| formula | space group | theory | result |
|---|---|---|---|
| Li$_2$CaCeBr$_8$ | P-1, #2 | r2SCAN+rVV10 | electron occupation of the 5d subshell per cerium atom 2.0; electron occupation of the 4f subshell per cerium atom 1.0; occupied Ce 4f band centre relative to the VBM -0.88 eV; electron occupation of the 4p subshell per bromine atom 5.5; occupied Br 4p band centre relative to the VBM -1.26 eV |
| LaScAgIn | F-43m, #216 | r2SCAN | electron occupation of the 4d subshell per silver atom 9.8; Ag 4d-band center vs. E$_F$ (occupied states) -4.98 eV; electron occupation of the 5s subshell per indium atom 1.2; In 5s-band center vs. E$_F$ (occupied states) -5.56 eV; electron occupation of the 5p subshell per indium atom 2.6; In 5p-band center vs. E$_F$ (occupied states) -1.63 eV |
| SrPaBr$_6$ | C2/c, #15 | r2SCAN+rVV10 | electron occupation of the 6d subshell per protactinium atom 2.2; electron occupation of the 5f subshell per protactinium atom 1.8; occupied Pa 5f band centre relative to the VBM -1.30 eV; electron occupation of the 4p subshell per bromine atom 5.4; occupied Br 4p band centre relative to the VBM -3.36 eV |
| NaGe3SbTe5 | R3m | r2SCAN+rVV10 | electron occupation of the 5s subshell per tellurium atom 1.8; occupied Te 5s band centre relative to the VBM -11.15 eV; electron occupation of the 5p subshell per tellurium atom 4.3; occupied Te 5p band centre relative to the VBM -2.63 eV |
| C$_{10}$H$_{20}$F$_2$N$_2$O$_2$Si$_2$ | P2$_1$/c, #14 | r2SCAN+rVV10 | electron occupation of the 2p subshell per nitrogen atom 3.1; occupied N 2p band centre relative to the VBM -4.52 eV; electron occupation of the 1s subshell per hydrogen atom 0.7; occupied H 1s band centre relative to the VBM -5.00 eV; electron occupation of the 3p subshell per silicon atom 1.5; occupied Si 3p band centre relative to the VBM -4.16 eV |
| Gd$_5$Po$_2$O$_{10}$Cl$_3$ | C2/m, #12 | r2SCAN | electron occupation of the 2p subshell per oxygen atom 4.9; occupied O 2p band centre relative to the VBM -1.89 eV; electron occupation of the 3p subshell per chlorine atom 5.6; occupied Cl 3p band centre relative to the VBM -1.86 eV |
| YAgSe$_2$ | P2$_1$2$_1$2$_1$, #19 | r2SCAN | electron occupation of the 4d subshell per silver atom 9.8; occupied Ag 4d band centre relative to the VBM -3.56 eV; electron occupation of the 4d subshell per yttrium atom 1.8; electron occupation of the 4p subshell per selenium atom 4.8; occupied Se 4p band centre relative to the VBM -2.66 eV |
| CaLa$_6$Mg$_2$ | C2/m, #12 | r2SCAN | electron occupation of the 5d subshell per lanthanum atom 2.5; La 5d-band center vs. E$_F$ (occupied states) -0.93 eV; electron occupation of the 4f subshell per lanthanum atom 0.1; La 4f-band center vs. E$_F$ (occupied states) -0.61 eV |
| K$_2$MnSn$_3$O$_8$ | R3m, #160 | r2SCAN+U | electron occupation of the 3p subshell per potassium atom 6.0; occupied K 3p band centre relative to the VBM -13.32 eV; electron occupation of the 3d subshell per manganese atom 5.2; occupied Mn 3d band centre relative to the VBM -2.37 eV; electron occupation of the 5s subshell per tin atom 0.7; occupied Sn 5s band centre relative to the VBM -7.45 eV |
| AuHf$_4$N$_2$S | P-6m2, #187 | r2SCAN | electron occupation of the 5d subshell per gold atom 9.5; Au 5d-band center vs. E$_F$ (occupied states) -4.89 eV; electron occupation of the 5d subshell per hafnium atom 2.7; Hf 5d-band center vs. E$_F$ (occupied states) -3.60 eV; electron occupation of the 2p subshell per nitrogen atom 4.1; N 2p-band center vs. E$_F$ (occupied states) -5.95 eV |
| Pd$_4$Au$_5$Zn$_2$ | P2/m, #10 | r2SCAN | electron occupation of the 4d subshell per palladium atom 9.5; Pd 4d-band center vs. E$_F$ (occupied states) -2.57 eV; electron occupation of the 5d subshell per gold atom 9.8; Au 5d-band center vs. E$_F$ (occupied states) -4.12 eV; electron occupation of the 3d subshell per zinc atom 10; Zn 3d-band center vs. E$_F$ (occupied states) -7.45 eV |
| BaSr$_{12}$Ca$_6$ | R-3, #148 | r2SCAN | electron occupation of the 5p subshell per barium atom 6.0; Ba 5p-band center vs. E$_F$ (occupied states) -14.61 eV |
| ErOsB4 | Pbam | r2SCAN | electron occupation of the 5d subshell per erbium atom 2.1; Er 5d-band center vs. E$_F$ (occupied states) -4.68 eV; electron occupation of the 5d subshell per osmium atom 6.7; Os 5d-band center vs. E$_F$ (occupied states) -3.80 eV; electron occupation of the 2p subshell per boron atom 2.5; B 2p-band center vs. E$_F$ (occupied states) -5.30 eV |
| NaBa$_4$U$_3$O$_{12}$ | Im-3m, #229 | r2SCAN+U | electron occupation of the 5p subshell per barium atom 5.9; occupied Ba 5p band centre relative to the VBM -12.97 eV; electron occupation of the 6d subshell per uranium atom 1.7; occupied U 6d band centre relative to the VBM -4.31 eV; electron occupation of the 5f subshell per uranium atom 2.7; occupied U 5f band centre relative to the VBM -1.71 eV |
| Sc$_5$Mg$_2$Pt$_2$In | P4/mbm, #127 | r2SCAN | electron occupation of the 3d subshell per scandium atom 1.9; Sc 3d-band center vs. E$_F$ (occupied states) -1.85 eV; electron occupation of the 5d subshell per platinum atom 9.0; Pt 5d-band center vs. E$_F$ (occupied states) -4.06 eV; electron occupation of the 5s subshell per indium atom 1.3; In 5s-band center vs. E$_F$ (occupied states) -5.81 eV |
| FrLa2CuS4 | Cmcm | r2SCAN+rVV10 | electron occupation of the 5d subshell per lanthanum atom 1.8; electron occupation of the 4f subshell per lanthanum atom 0.2; occupied La 4f band centre relative to the VBM -1.77 eV; electron occupation of the 3d subshell per copper atom 9.7; occupied Cu 3d band centre relative to the VBM -1.58 eV; electron occupation of the 3p subshell per sulfur atom 4.9 |